an N vacancy near the interface of pseudomorphic Al0.25Ga0.75N on GaN(0001), 4.2 Å into the GaN from interface 1, the Ga face, (0001), of GaN against Al0.25Ga0.75N, total charge +2, reaction: H in the N vacancy → the vacancy + H on a nearby anion by HISS (remark: one path at one site in one model; the products have a lower arrangement; not checked against measurements) -> reverse barrier 0.99 eV, reaction energy 1.68 eV
cadmium telluride, point defect I(Te), lowest-energy configuration for each charge state by DD-r²SCAN (remark: not checked against measurements) -> trace of the relaxation volume tensor for q = +1, EF at the VBM 14.2 Å³, relaxation volume in charge state +1 with the Fermi level at the conduction band minimum 27.6 Å³, linear strain dependence of the formation energy under in-plane biaxial tension on (001), defect charge +1, Fermi level pinned at the valence band edge -24 meV/%, strain derivative of the defect formation energy under uniaxial tension along [110], charge state +1, Fermi level at the VBM -12 meV/%
defect-free fcc Cu, uniaxial tensile strain perpendicular to (513) at 0 K, no Poisson contraction or shear, minimal cell precluding slip, positive in tension by DFT-PBEsol -> tensile stress at 18% strain 21.3 GPa, tensile stress at 21% strain 22.3 GPa, tensile stress at 24% strain 23.0 GPa, tensile stress at 27% strain 23.2 GPa, tensile stress at 30% strain 23.3 GPa, tensile stress at 30.75% strain 23.3 GPa
α-cristobalite SiO2(101) surface with 4.9 single silanol groups per nm², Sb atom (in BrHOSb; bonded to O and Br, and to O of the surface) of the adsorbed product of the step O-SbBr2* + H2O → O-SbBr(OH)* + HBr (earlier: SbBr3 binds at O-H and loses Br as HBr), coverage = 0.61/nm2 by r²SCAN ΔSCF on r²SCAN+rVV10 geometries (remark: its lab check passed, but had no case like this; its calibration, in a metal, may not carry over; the product may have lower forms; less sure, as electrons probably drifted into a level that the hole pulls down) -> Sb 3d5/2 core ionization energy (relative to the vacuum level of the surface with no adsorbate, calibrated using one experimental peak) 537.05 eV
clean W(110) surface, surface W atom (bonded to 10 W, and to Co of the adsorbate; level with the adsorbate-free surface's top heavy atom; one of 4 alike) beside the adsorbed product of the step CoCp2 → Co(C5H5)* + C5H5*, coverage = 0.88/nm2 by RPBE ΔSCF on r²SCAN+rVV10 geometries (remark: its lab check passed, but had no case like this; the product may have lower forms) -> W 4f7/2 core-level binding energy relative to EF (calibrated against one experimental peak) 31.24 eV, W 4f7/2 chemical shift referenced to the substrate's own W 4f7/2 line -0.15 eV
initially bare MgO(100) with 0.7 O per 100 Å² replaced by S, 1.41 nm² supercell by r²SCAN+rVV10 -> ⟨q_Bader⟩, added S, CN_Mg = 4 -1.68 e, r(S-Mg), average bond length for added S atoms bonded to 4 Mg 2.446 Å
thermal ALD of CuAl on Al/Cu-terminated η2-CuAl(001) (axes b < c < a) from Cu(P(CH3)3)Cp, then Al(C2H5)3, doses: 10 Pa for 2 s then 100 Pa for 10 s, with 5 s purges by a mean-field microkinetic model on r²SCAN+rVV10//rev-vdW-DF2 (worse than guessing on published processes) (remark: this model missed its lab check; the precursor already loosens a ligand as it lands; the model has no sink for the precursor's carbon, so any that stays limits growth; no growth of CuAl; that may be false, as this functional puts deposition too far uphill) -> net Al loading per cycle at T = 100 °C 0.00 atoms/nm², net Cu loading per cycle at T = 100 °C 0.012 atoms/nm²
Rh(Me-amd)(CO)2 adsorbed on Rh(111) precovered with 10.2 H per nm², 1.57 nm² cell, Me-amd: N,N'-dimethylacetamidinate by r²SCAN+rVV10//rev-vdW-DF2 (remark: the same calculation in rev-vdW-DF2 missed its lab check on clean surfaces; a ligand is bound by another atom than usual; the slab's lower magnetic state isn't used) -> energy of adsorption (negative = exothermic) -3.94 eV, coverage-induced change in adsorption energy from the clean surface (positive if weaker) 0.28 eV
cubic aluminum arsenide [F-43m, No. 216], Fe substituting for Al at the As core of a 30° Shockley partial, Burgers vector 1/6⟨112⟩, line along ⟨110⟩, glide plane (111), core structure: glide set, with its core atoms paired along the line, one defect per 16.1 Å of line by DFT-r2SCAN (remark: this method missed its lab check in Si) -> defect–dislocation interaction energy at defect charge q = 0, with attraction counted as positive 0.06 eV
aqueous cleavage of the Si-Si bond of SiH(OH)-SiH2 in the ring SiH(OH)(SiH2)5 (a cluster model of amorphous silicon) by F⁻, 3 extra explicit H2O, [etchant] = 1 M, associative pathway by ωB97M-V/SMD//B3LYP-D4 (remark: this method missed its lab check; rough, as its top isn't a saddle) -> ΔG‡ at 25 °C (maximum rise in G from the reactants or any prior minimum) 43.6 kJ mol⁻¹, lg(k/s⁻¹) per bond from Eyring theory at 25 °C and c(etchant) = 1 mol/L 5.2, log k2 (Eyring, per bond, k2 in M⁻¹ s⁻¹, 25 °C, infinite dilution) 5.2
gaseous Sb(NH2)3, name: triamidoantimony by binary-encounter-Bethe (BEB) theory on G0W0 levels//ωB97X-D3(BJ) (remark: not checked against measurements) -> electron energy at which the ionization cross section peaks 70 eV
SiH3* on Mo3Si(110) (Si-terminated) with 17.7 O per nm² pre-adsorbed, supercell area of 1.35 nm² by rev-vdW-DF2 (remark: the surface itself rearranges; the layer rearranges into a lower form than its reference; the layer has a lower arrangement that the search missed; may include a further rebuilding of the surface) -> Bader charge on the adsorbate (net) 0.44 e, work function shift upon adsorption -0.13 eV, upper end of the adsorbate's harmonic vibrational spectrum 2181 1/cm
4-atom Bi cluster on CH3-terminated Si(111), with one CH3 per top-layer Si atom, unreacted on the surface by HSE06+D3(BJ)//r²SCAN+rVV10 (remark: the same calculation in r2SCAN+rVV10 missed its lab check) -> heaped or upright minus flat-lying energy difference -1.59 eV
bare RuAl(110), surface Ru atom (bonded to 6 Al and 4 Ru, and to 2 C of the adsorbate; 0.2 Å above the adsorbate-free surface's top heavy atom; one of 2 alike) beside intact adsorbed phenol, coverage 1.00 per nm² by PBEsol ΔSCF on r²SCAN+rVV10 geometries (remark: its lab check passed, but had no case like this) -> Ru 3d5/2 chemical shift referenced to the substrate's own Ru 3d5/2 line 0.21 eV
rutile GeO2 [P42/mnm], interstitial Sb, in the lowest form on its migration path by DFT-r2SCAN (remark: a rival form or path lies close; not checked against measurements) -> trace of the relaxation volume tensor for q = +3, EF at the VBM 31.9 Å³, relaxation volume in charge state +3 with the Fermi level at the conduction band minimum 56.6 Å³
the aqueous cleavage of the Si-N bond of SiF3-NHSiF3 (a cluster model of silicon nitride) by HF with H3O⁺, 3 further explicit waters, etchant at 1 mol/L, its parts already together, associative path by ωB97M-V/SMD//B3LYP-D4 (remark: this method missed its lab check; the change with temperature is unreliable; rough, as its top isn't a saddle; ωB97M-V's Si-N barriers are far below those from measured etch rates) -> ΔG‡ at 80 °C (maximum rise in G from the reactants or any prior minimum) 38.1 kJ mol⁻¹, per-bond log10 TST rate (rate in s⁻¹) for 1 M preassociated etchant at T = 80 °C 7.2
bare θ-TaN(0001), ending in Ta, surface Ta atom (bonded to H and 3 N, and to C and Si of the adsorbate; 0.1 Å above the adsorbate-free surface's top heavy atom) beside reacted SiMe2(NMe2)2 (split into C4H12NSi (on Ta) and C2H6N (on Ta)), coverage = 1.12/nm2 by RPBE ΔSCF on r²SCAN+rVV10 geometries (remark: its lab check passed, but had no case like this; the surface is metastable, as it has a lower form; other products may be lower) -> Ta 4f7/2 chemical shift referenced to the substrate's own Ta 4f7/2 line -0.69 eV
a-GaZnO (Ga:Zn = 2:1), O atom (bonded to 3 Ga; 3.07 Å from the defect) at an O vacancy (charge +2; the missing O was bonded to 2 Ga and 1 Zn; nearest metals Zn at 2.2 Å, Ga at 2.7 Å, Ga at 3.3 Å, Ga at 3.5 Å and Zn at 3.5 Å) by DFT-r2SCAN (remark: such values missed their lab check; a learned potential made the glass) -> ¹⁷O quadrupole coupling constant (C_Q) 5.03 MHz, electric field gradient asymmetry parameter 0.17
reaction Ir(C2H4)2(Cp)* → Ir(C2H4)2* + (Cp)* on Ir(111) precovered with 3.7 NH per nm², supercell area of 1.61 nm² by RPBE//rev-vdW-DF2 (remark: the layer has a lower arrangement that the search missed; the search may have missed a lower arrangement of the layer; a lower path, on which other bonds change too, may exist; the saddle is mainly another motion than the bond's breaking) -> forward barrier Ea,fwd, referenced to the adsorbed reactant 2.38 eV, TS energy vs. gas-phase reactant 2.48 eV
bilayer of a-Al2O3 on top of a-InGa3Zn2O8, O atom (bonded to 1 H at 0.97 Å, 1 Al at 1.81 Å, 1 Ga at 2.13 Å and 1 Zn at 2.22 Å; bonded to the added H; 0.3 Å into the amorphous InGa3Zn2O8 from the interface) at interstitial H (charge +1; 0.9 Å into the amorphous InGa3Zn2O8 from the interface) in a stack by DFT-HSE06 (remark: one small model of the interface) -> oxygen partial atomic charge (IAO scheme, ground state) -0.80 e
bare β-Si3N4(0001), O atom (in C5HF6O2; bonded to C, and to Si of the surface; one of 2 alike) of reacted hexafluoroacetylacetone (enol) (split into C5HF6O2 (on N and Si) and H (on N)), coverage 0.67 per nm² by HSE06 ΔSCF on r²SCAN+rVV10 geometries (remark: not checked against measurements; the surface is metastable, as it has a lower form; other products may be lower) -> O 1s CLBE shift referenced to the O bonded to C in the free Hhfac molecule -1.26 eV
bare m-HfO2(001) surface, surface O atom (bonded to 2 Hf, and to C of the adsorbate; level with the adsorbate-free surface's top heavy atom) beside intact adsorbed HCOOH, coverage = 0.95/nm2 by r²SCAN ΔSCF on r²SCAN+rVV10 geometries (remark: its lab check passed, but had no case like this; the surface is metastable, as it has a lower form; at best metastable, as a reacted form is lower; a bond of the surface opens) -> O 1s core ionization energy (relative to the vacuum level of the surface with no adsorbate, calibrated using one experimental peak) 537.48 eV, O 1s chemical shift referenced to the substrate's own O 1s line 1.44 eV, ΔBE_initial(O 1s) vs. substrate peak 0.67 eV, final-state (screening) contribution to the O 1s binding energy shift from the substrate line 0.77 eV
clean GaN(10-10), O atom (bonded to H and O, and to Ga of the surface) of intact adsorbed H2O2, coverage = 1.01/nm2 by PBEsol ΔSCF on r²SCAN+rVV10 geometries (remark: not checked against measurements; at best metastable, as a reacted form is lower; less sure, as electrons probably drifted into a level that the hole pulls down) -> ΔBE(O 1s) vs. O bonded to H and O in H2O2(g) -1.33 eV
tetragonal ruthenium dioxide [P4_2/mnm, No. 136], bound He–vacancy pair, with the vacancy on the O site,, He surrounded by 3 Ru and 1 O, including the cost of creating the vacancy, relative to gas-phase He and pure elemental O by RPBE on rescaled r²SCAN geometries (remark: not checked against measurements; run without spin, though r2SCAN would give the crystal moments) -> solution energy without ZPE correction 4.19 eV
4H-silicon carbide [P6_3mc, No. 186], (Va(Si)–Ge(Si)) defect complex, h-site Si next to h-site Si, N↑ − N↓ equivalent to 2 μB with defect charge 0 and 3 μB with defect charge -1, not the ground-state form but a metastable one at charge 0 by DFT-HSE06 (remark: the same atoms are lower as another defect; may be a broken-symmetry spin state; the pair isn't bound at some charges) -> configuration coordinate displacement ΔQ for the 0/-1 transition 0.67 amu^½ Å, max. atomic displacement, 0/-1 0.06 Å
polar orthorhombic (Pca21) ZrO2 with La on 6.25% of the cation sites and Ta on 6.25% of the cation sites, clamped to the polar phase's (001) plane at -2% biaxial strain, in its own lowest orientation, one quasi-random Zr28La2Ta2O64 cell by DFT (LDA) (remark: not checked against measurements) -> total energy relative to the ferroelectric orthorhombic (Pca2_1) film -23.2 meV per formula unit
wet-etch step in which aqueous F⁻ breaks the Si-O bond of the SiO2 cluster model SiF3-OSiH3, 6 extra explicit H2O, [etchant] = 1 M, associative pathway by PBE0-D3(BJ)/SMD//B3LYP-D4 (remark: this method missed its lab check) -> ΔG‡ at 25 °C (maximum rise in G from the reactants or any prior minimum) 29.0 kJ mol⁻¹, lg(k/s⁻¹) per bond from Eyring theory at 25 °C and c(etchant) = 1 mol/L 7.7
gaseous Ru(PhEt)(cod), name: (1,5-cyclooctadiene)(ethylbenzene)ruthenium by G0W0@ωB97X-D3(BJ)//ωB97X-D3(BJ) (remark: not checked against measurements) -> electron binding energy of occupied level 25, numbered downward from the highest with degenerate levels taken together 19.2 eV, electron binding energy of occupied level 26, numbered downward from the highest with degenerate levels taken together 20.0 eV, electron binding energy of occupied level 27, numbered downward from the highest with degenerate levels taken together 20.8 eV, electron binding energy of occupied level 28, numbered downward from the highest with degenerate levels taken together 21.2 eV, electron binding energy of occupied level 29, numbered downward from the highest with degenerate levels taken together 23.4 eV, electron binding energy of occupied level 30, numbered downward from the highest with degenerate levels taken together 23.9 eV
tetragonal strontium titanate [I4/mcm, No. 140], point defect Pd(Ti), charge -1, spin 1/2, about C1 symmetry, nucleus: O with 1 Ti at 1.94 Å, 1 Pd at 1.99 Å and 4 Sr at 2.62 to 2.89 Å, 1.99 Å from the atom with the most spin by DD-PBE0 on HSE06 geometries (remark: some of the distortion may be the host's own) -> isotropic hyperfine interaction with the oxygen-17 nucleus -15.6 MHz, anisotropic ¹⁷O hyperfine coupling constant b (A∥ = a + 2b) -2.64 MHz, e²qQ/h for ¹⁷O -6.04 MHz, N↑ − N↓ in the atom's Voronoi cell 0.012 electrons
elementary step Al(CH3)3* → Al(CH3)2* + CH3* on CoAl(110) (Al/Co termination) precovered with 6.6 CH3 per nm², supercell area of 0.91 nm² by optB88-vdW//rev-vdW-DF2 (remark: this method puts whole depositions too far uphill; the layer rearranges into a higher form than its reference, and a lower one may exist; an adsorbed state may be short-lived) -> surface reaction energy ΔE, each adsorbate in its own cell 0.29 eV
aqueous Si–N bond cleavage in Si(NH2)3-NH2 (Si3N4 cluster model) by H2O with the assistance of H3PO4, 3 extra explicit H2O, [etchant] = 1 M, associative pathway by ωB97M-V/SMD//B3LYP-D4 (remark: this method missed its lab check) -> Gibbs free energy change at 25 °C from the separated reactants to transition state 1 (Si-O bond-forming step) 3.0 kJ mol⁻¹, ΔG of the first intermediate (adduct) vs. separated reactants at 25 °C -11.7 kJ mol⁻¹, free energy of intermediate 2 (an adduct) with respect to the isolated reactants at 25 °C -72.6 kJ mol⁻¹, G_rel of the 3rd TS (H transfer, T = 25 °C, zero at separated reactants) -61.0 kJ mol⁻¹
HCOOH* → HCO* + OH* elementary step on molybdenum (110) with 2.3 acac ligands per square nanometre, 1.75 nm² cell, acac: acetylacetonate by harmonic transition-state theory on r²SCAN+rVV10//rev-vdW-DF2 (remark: the same calculation in rev-vdW-DF2 missed its lab check on clean surfaces' barriers; the layer has a lower arrangement that the search missed; any barrier to entering the layer is left out) -> log10(sr) at 300 °C, with sr the reactive sticking coefficient without blocking by the layer 0.0